DFT results

Q: What does HSE06 give for substitutional C_O in an a-HfO2/a-SiO2 stack between TiN(001) electrodes with an O excess of 1.7 nm⁻² (10.6 Å from the electrode's outer plane at interface 1 (with the amorphous HfO2) and 1.6 Å from the boundary between the oxides, in the amorphous HfO2, at a site bonded to 3 Hf, 8.6×10¹³ per cm²) (remark: one site in one model)?
A: The stable charge state for EF at the electrode Fermi level is -2 e, the number of electrons the electrode gains from the defect, from Bader analysis is -0.96, the shortest interatomic distance from the C atom to a bonded neighbor, Hf is 2.100 Å and the Q_Bader(C) is -1.94 e.